r2SCAN gives In2AlGa3As6 (P1, triclinic) a density of 5.162 g/cm³, a mean distance to the nearest neighbour of 2.480 Å, a lattice constant a of 7.108 Å, a lattice constant b of 7.115 Å, a lattice constant c of 7.122 Å and a mean distance from the As site to its 4 nearest neighbours of 2.519 Å.
HSE06 predicts that Pb3W2N6 (I4/mmm) has a formation energy of 0.3 eV/atom.
r2SCAN+D3(BJ)-ATM predicts that K2BaMo2O8 (R-3m) has a theoretical band gap of 4.9 eV.
HSE06 gives La2YInN (P4/mmm, tetragonal) a density of states within about 0.4 eV of the Fermi level of 0.343 states/eV per atom.
PET-OMat-S+D3(BJ) (machine-learned potential) predicts that Cd7S2Se2Te3 (R3m, rhombohedral) has a shear modulus (Hill average) of 13.30 GPa, a Young's modulus (Hill average) of 36.43 GPa, an elastic constant C11 of 68.52 GPa, an elastic constant C12 of 35.85 GPa, an elastic constant C13 of 33.43 GPa and an elastic constant C33 of 75.20 GPa.
HISS predicts that Pd5CdAs (P4/mmm, tetragonal) (in the Pd5InAs lattice) has a theoretical band gap of 0.0 eV.
PBEsol predicts that ordered Ga0.75Al0.25P0.75Sb0.25 (Amm2, orthorhombic) has a volume of 22 Å³/atom.
PET-MAD-S 1.6 (machine-learned potential) predicts that Nb3Cu (Cmmm, orthorhombic) has a formation energy of 0.1 eV/atom.
HSE06 gives yttrium scandate (YScO3) (P21/m, monoclinic) (in the LaScO3 lattice) a theoretical band gap of 4.9 eV. In experiments on YScO3 (phase not stated), the band gap is 5.8 eV (film, co-sputtered on Ge).
HSE06 predicts that ordered In0.5Al0.5Sb (P4/mmm, tetragonal) has a theoretical band gap of 0.0 eV.
PBEsol gives orthorhombic yttrium orthoaluminate (-2.4% biaxial strain parallel to (001)) (remark: without LO-TO splitting) a highest zone-center phonon of 760 cm-1.
LDA predicts that Zr6MnIn2 (P-62m) has a density of states within about 0.2 eV of the Fermi level of 1.065 states/eV per atom.